Calculations on CsNbN₂ (cesium niobium nitride) in I4̄2d with DFT-r2SCAN yield a high-frequency dielectric constant ε_∞ (r2SCAN) of 6.52.
With DFT-r2SCAN, we obtain for PbThTe (lead thorium telluride) in I4/mmm an intrinsic resistivity at 300 K of 13.3 micro-ohm cm.
With r2SCAN with independent particles and G0W0's gap, where absorption reaches 1 per μm, we obtain for alpha-SnSe in Pnma (remark: by direct transitions alone, 0.19 eV above the indirect gap) a photon energy at α = 1 × 10⁴ cm⁻¹ of 1.10 eV.
Calculations on PtB (platinum boride) in R3̄m with DFT-r2SCAN yield an enthalpy of formation of -0.20 eV per atom.
With r2SCAN+rVV10 with independent particles and HSE06's gap, at long wavelengths, we obtain for B2S3 in P63/m a long-wavelength birefringence in the independent-particle approximation of 0.623 and a zero-frequency IPA refractive index n(0) of 2.19.
Calculations on NaLiAs₂Te₄ in R3̄m with r2SCAN+rVV10 (remark: without LO-TO splitting) yield a maximum zone-center phonon frequency (no LO-TO splitting) of 273 1/cm.
With DFT-r2SCAN, we obtain for RbTaB₂O₆ in Cm an electronic dielectric constant of 3.09, a lowest zone-centre optical mode frequency of 38 1/cm, a maximum zone-center phonon frequency with LO-TO splitting of 1515 1/cm and a mean polar phonon frequency of 87 1/cm.
Calculations on TaI₃F₆ in P1 with r2SCAN+rVV10 yield a computed bandgap energy of 1.48 eV.
Calculations on alpha-HC(NH₂)₂SnI₃ in Amm2 with r2SCAN with spin-orbit coupling yield a r2SCAN+SOC band gap of 0.81 eV.
With linear response in PBEsol, we obtain for TiSeS in P3̄m1 an electron-phonon coupling strength of 0.46.
Calculations on LiScIn₂Cl₆ (lithium scandium indium chloride) in Fm3̄m with an optimally tuned hybrid with spin-orbit coupling yield a computed bandgap energy of 5.63 eV.
With r2SCAN+rVV10, we obtain for ZnGa₂Se₄ (zinc gallium selenide) in P2₁/m a volume per atom of 23.3 A^3/atom.
Calculations on PbSbO₂I in Cmcm with r2SCAN+rVV10 yield a net magnetization of 0.00 μB per atom.
Calculations on CuHg₂AlTe₄ (copper mercury aluminum telluride) in I4̄2m with DFT-HSE06 yield a volume per atom of 31.2 A^3/atom.
Calculations on ZrVGe (zirconium vanadium germanide) in I4/mmm with DFT-r2SCAN yield an enthalpy of formation of -0.76 eV per atom.
With Boltzmann equation in PET-MAD, on a structure that the potential relaxed and DFT didn't, we obtain for RbCaBi intermetallic in P4/nmm (temperature: 300) a MLIP-BTE ⟨κ_lat⟩ at room temperature of 1.83 W m⁻¹ K⁻¹, a maximum directional lattice thermal conductivity κ_lat at room temperature (BTE with MLIP force constants) of 2.28 W m⁻¹ K⁻¹, a lowest principal lattice thermal conductivity (LTC) at room temperature from a phonon BTE calculation with a machine learning potential (MLP) of 0.94 W m⁻¹ K⁻¹, a ratio of κ_L along the most conductive direction to that along the least conductive at room temperature (Boltzmann transport, ML interatomic potential) of 2.42, a mean phonon thermal conductivity κ_ph at room temperature for isotopically pure material (Boltzmann transport, machine-learned force field) of 1.85 W m⁻¹ K⁻¹ and a mean frequency-normalised phonon linewidth at room temperature from MLIP-based Boltzmann transport of 2.0 %.